With GGA-PBEsol, we obtain for 8H-silicon carbide a theoretical widest band gap in the vicinity of the Fermi level of 1.661 eV and a theoretical energy gap between occupied and unoccupied states of 1.661 eV. Experiment gives it a band gap of 2.86 eV (8H, indirect, exciton gap).